Calculated properties

- monoclinic ThRb2S3 in C2/m: r2SCAN+rVV10 Th–S nearest-neighbor distance 2.81 Å, Rb–S nearest-neighbor distance 3.16 Å